PBEsol+DMFT gives hexagonal VSi2 (-2% uniaxial strain along [0001]) a maximum dynamically screened moment of a d shell in the paramagnetic state of 0.210 μB, an instantaneous d-shell moment (maximum over sites) of 1.824 μB and a mass enhancement m*/m of 1.198.

r2SCAN+rVV10 predicts that ordered WSe1.2Te0.8 [#164] has an E_f of -0.1 eV per atom.

HSE06+BSE predicts that Kr [#225] (at 4 GPa) has a median optical excitation energy of 11.05 eV.

LDA (VWN) predicts that NiPt2Fe [#123] has a magnetization M of 1.1 μ_B/atom.

PET-OMAD-S (machine-learned potential) predicts that AgCs2SiBr5Cl [#107] has a modulus of rigidity (Hill average) of 12.10 GPa, a Young's modulus (Voigt–Reuss–Hill average) of 31.81 GPa, an elastic modulus C11 of 45.36 GPa, an elastic modulus C12 of 25.30 GPa, an elastic modulus C13 of 19.57 GPa and an elastic modulus C33 of 39.31 GPa.

r²SCAN predicts that MgPb2NSb [#123] has an average volume per atom of 23 Å³/atom.

HSE predicts that AlB2As3 [#186] has an absorption edge at α = 10 μm⁻¹ of 3.328 eV, a reflectivity at 589 nm of 28.49 %, a real refractive index (589 nm) of 3.289, an extinction coefficient at 589 nm of 0.028, a real refractive index (193 nm) of 2.464 and an extinction coefficient at 193 nm of 3.539.

MACE-MPA-0+D3(BJ) (machine-learned potential) predicts that GaIn7Sb5As3 [#156] (at 2 GPa) has an average volume per atom of 31 Å³/atom.

HSE predicts that BiAsTe [#62] has a computed band gap E_g of 0.5 eV.

r²SCAN predicts that MgCd5Se6 [C222] has a computed band gap E_g of 1.4 eV.

MGGAC predicts that C51H33Cl3O4S4 [#1] (at 2 GPa) (remark: doubtful) has a CBM effective mass of 4.92 mₑ.

GGA-PBEsol gives hexagonal Laves phase Co3Mn2Ge [#194] a bulk modulus K of 164 GPa.

GGA-PBEsol gives Ir3UB2 [#191] (+1.5% uniaxial strain along [0001], other dimensions held) a magnetization M of 0.3 μ_B/atom.

HSE predicts that double perovskite TaAlSr2O6 [#225] (remark: doubtful) has a hole effective mass (harmonic mean over directions) of 1.095 mₑ.

r²SCAN predicts that AlCr [#129] has an average volume per atom of 13 Å³/atom.

r²SCAN predicts that Zn2GaMg [Pmma] (+1% uniaxial strain along [001]) has a N(E) within ~0.2 eV of E_F of 0.297 states/eV per atom, a strain energy of 0.443 meV atom⁻¹ and a longitudinal stress in uniaxial tension (+) or compression (−) of 1.135 GPa.

HSE06+D3 gives XeF4 [#87] (at 4 GPa) a computed smallest direct gap of 5.075 eV.

r2SCAN+rVV10 predicts that Ni9MoAs2 [#123] has a N(E) within ~0.4 eV of E_F of 0.995 states/eV per atom.

HSE gives TaZrN2 [#51] (on the lattice of TaNbN2) a N(E) within ~0.2 eV of E_F of 0.274 states/eV per atom.

GGA-PBEsol predicts that Ag2Cu3Ru4 [#44] (at 2 GPa) has an average volume per atom of 13 Å³/atom.

DFT-LDA gives MgNa2Br2Cl2 [#139] a CBM effective mass of 0.33 mₑ.

SCAN+rVV10 gives BiAsSe3 [#11] an E_f of -0.2 eV per atom.

HSE gives Mo2Ba2PO5 [#123] an elastic modulus C33 of 352.2 GPa, an elastic modulus C44 of 73.26 GPa, a ν_VRH of 0.273, a polycrystalline longitudinal sound velocity of 6.692 km s⁻¹, an isotropic aggregate V_S of 3.738 km s⁻¹ and a θ_D from the mean sound velocity of 509.4 K.

SevenNet-0 (machine-learned potential) gives Mn3AsCl2Br [#6] (-1.5% biaxial strain in the (010) plane) a strain energy of 1.180 meV atom⁻¹ and a ⟨σ_∥⟩ (tension positive) of -0.411 GPa.